DFT (r2SCAN) run on tetragonal Au3Cs5F [I4/mcm] finished: Au 5d partial density of states at the Fermi level per eV per Au atom = 0.007, F 2p partial density of states at the Fermi level per eV per F atom = 0.020
DFT (r2SCAN) run on orthorhombic Pd3Sb [Pmmn] finished: Pd 4d partial density of states at the Fermi level per eV per Pd atom = 0.39, Sb 5s partial density of states at the Fermi level per eV per Sb atom = 0.13, Sb 5p partial density of states at the Fermi level per eV per Sb atom = 0.51
DFT (r2SCAN) run on orthorhombic Nb5Sr5O17 [Pnnm] finished: Sr 4d partial density of states at the Fermi level per eV per Sr atom = 0.019, Nb 4d partial density of states at the Fermi level per eV per Nb atom = 0.62, O 2p partial density of states at the Fermi level per eV per O atom = 0.034
DFT (r2SCAN) run on tetragonal Sn8PdLa2 [P4/mmm] finished: La 5d partial density of states at the Fermi level per eV per La atom = 0.47, La 4f partial density of states at the Fermi level per eV per La atom = 0.22, Pd 4d partial density of states at the Fermi level per eV per Pd atom = 0.32, Sn 5s partial density of states at the Fermi level per eV per Sn atom = 0.11, Sn 5p partial density of states at the Fermi level per eV per Sn atom = 0.43
DFT (r2SCAN) run on trigonal Hf2YP3 [P-3m1] finished: Y 4d partial density of states at the Fermi level per eV per Y atom = 0.34, Hf 5d partial density of states at the Fermi level per eV per Hf atom = 0.50, P 3p partial density of states at the Fermi level per eV per P atom = 0.11
r2SCAN+rVV10 run on trigonal AsTe2 [P-3m1] finished: As 4s partial density of states at the Fermi level per eV per As atom = 0.087, As 4p partial density of states at the Fermi level per eV per As atom = 0.22, Te 5s partial density of states at the Fermi level per eV per Te atom = 0.030, Te 5p partial density of states at the Fermi level per eV per Te atom = 0.65
DFT (r2SCAN) run on TaFeIr2 [P4/mmm] finished: Ta 5d partial density of states at the Fermi level per eV per Ta atom = 0.31, Fe 3d partial density of states at the Fermi level per eV per Fe atom = 0.43, Ir 5d partial density of states at the Fermi level per eV per Ir atom = 0.29
DFT (r2SCAN) run on A15 Ti3Ir [Pm-3n] finished: Ti 3d partial density of states at the Fermi level per eV per Ti atom = 0.97, Ir 5d partial density of states at the Fermi level per eV per Ir atom = 0.27
DFT (r2SCAN) run on Sr2Ca3Au4 [P21/c] finished: Sr 4d partial density of states at the Fermi level per eV per Sr atom = 0.55, Ca 3d partial density of states at the Fermi level per eV per Ca atom = 0.40, Au 5d partial density of states at the Fermi level per eV per Au atom = 0.034
DFT (r2SCAN) run on Ta5Ge3C [P63/mcm] finished: Ta 5d partial density of states at the Fermi level per eV per Ta atom = 0.44, Ge 4s partial density of states at the Fermi level per eV per Ge atom = 0.011, Ge 4p partial density of states at the Fermi level per eV per Ge atom = 0.078, C 2p partial density of states at the Fermi level per eV per C atom = 0.10
DFT (r2SCAN) run on cubic Rh7Yb4Sb6 [Im-3m] finished: Yb 5d partial density of states at the Fermi level per eV per Yb atom = 0.31, Yb 4f partial density of states at the Fermi level per eV per Yb atom = 4.26, Rh 4d partial density of states at the Fermi level per eV per Rh atom = 0.56, Sb 5s partial density of states at the Fermi level per eV per Sb atom = 0.048, Sb 5p partial density of states at the Fermi level per eV per Sb atom = 0.26
r2SCAN+U run on trigonal IrAlFeO6 [P-31c] finished: Fe 3d partial density of states at the Fermi level per eV per Fe atom = 0.029, Al 3p partial density of states at the Fermi level per eV per Al atom = 0.002, Ir 5d partial density of states at the Fermi level per eV per Ir atom = 0.20, O 2p partial density of states at the Fermi level per eV per O atom = 0.073
DFT (r2SCAN) run on hexagonal In2ZnY6 [P-62m] finished: Y 4d partial density of states at the Fermi level per eV per Y atom = 0.69, Zn 3d partial density of states at the Fermi level per eV per Zn atom = 0.012, In 5s partial density of states at the Fermi level per eV per In atom = 0.015, In 5p partial density of states at the Fermi level per eV per In atom = 0.29
DFT (r2SCAN) run on Sc2FeSn6 [Cmmm] finished: Sc 3d partial density of states at the Fermi level per eV per Sc atom = 0.57, Fe 3d partial density of states at the Fermi level per eV per Fe atom = 0.41, Sn 5s partial density of states at the Fermi level per eV per Sn atom = 0.030, Sn 5p partial density of states at the Fermi level per eV per Sn atom = 0.22
DFT (r2SCAN) run on MoCrFe [R-3m] finished: Mo 4d partial density of states at the Fermi level per eV per Mo atom = 1.24, Cr 3d partial density of states at the Fermi level per eV per Cr atom = 1.05, Fe 3d partial density of states at the Fermi level per eV per Fe atom = 0.97
DFT (r2SCAN) run on hexagonal Rh7B3 [P63mc] finished: Rh 4d partial density of states at the Fermi level per eV per Rh atom = 1.28, B 2p partial density of states at the Fermi level per eV per B atom = 0.099